Computed values

Crystal, Space group, Method, Remark, Energy of formation [eV per atom]
Mo3Au, Pm-3n, DFT-LDA, doubtful: it includes the strain energy of another functional's geometry, 0.13
Hf5Ti3Mo6, Pm, r2SCAN meta-GGA, -, 0.06